First-principles data

rev-vdW-DF2 predicts that Al–Cl bond cleavage (Al(Me-amd)Cl* → Al(Me-amd)* + Cl*) on the Al/Ru termination of RuAl(110) (Me-amd: N,N'-dimethylacetamidinate) has a transition-state Al–Cl bond length for the bond being broken of 2.64 Å, a rigid-slab imaginary frequency at the first-order saddle point, given as a positive number of 86 cm-1, a net QTAIM charge on the adsorbate in the transition state of 0.59 e and a zero-point energy contribution to the forward activation barrier of -0.01 eV.